First-principles data

- amorphous Ga-Zn-O with Ga:Zn = 1:1, Zn atom (bonded to 5 O at 1.95 to 2.27 Å), defect-free, quenched sample 7: r2SCAN with semicore states (remark: such values missed their lab check; a learned potential made the glass) ⁶⁷Zn quadrupole coupling C_Q (eQV_zz/h) -19.0 MHz
- amorphous In-Zn-O with In:Zn = 1:5, Zn atom (bonded to 3 O; 3.75 Å from the defect) at an O vacancy (charge +2; the missing O was bonded to 4 Zn; nearest metals Zn at 2.1 Å, Zn at 2.4 Å, Zn at 2.5 Å, Zn at 3.1 Å and Zn at 3.2 Å): DFT (r2SCAN) (remark: such values missed their lab check; a learned potential made the glass; includes a lasting rearrangement of the glass) ⁶⁷Zn quadrupole coupling C_Q (eQV_zz/h) 51.8 MHz, EFG tensor asymmetry 0.04
- amorphous In-Zn-O with In:Zn = 1:3, Zn atom (bonded to 3 O; to 4 O without the defect; 2.61 Å from the defect) at an O vacancy holding one H (charge +1; as H on metal; the missing O was bonded to 3 In and 1 Zn; nearest metals In at 2.0 Å, In at 2.3 Å, Zn at 2.6 Å, In at 2.7 Å and In at 3.6 Å): HSE06 on r2SCAN geometries (remark: such values missed their lab check; a learned potential made the glass) ⁶⁷Zn quadrupole coupling C_Q (eQV_zz/h) 38.5 MHz
- amorphous In-Zn oxide (In:Zn = 1:1), Zn atom (bonded to 4 O; 2.62 Å from the defect) at an O vacancy with one H 2.0 Å away (charge -1; as H on metal; the missing O was bonded to 3 In and 1 Zn; the metals nearest to the vacant site are Zn at 1.5 Å, In at 2.0 Å, In at 2.3 Å, In at 2.8 Å and In at 3.0 Å): HSE06 on r2SCAN geometries (remark: such values missed their lab check; a learned potential made the glass; it may ionize in a larger cell; metals trap two of the electrons, and in HSE06 such forms are almost never as stable as charge +1; the sign means little, as η is near 1) ⁶⁷Zn quadrupole coupling C_Q (eQV_zz/h) -12.6 MHz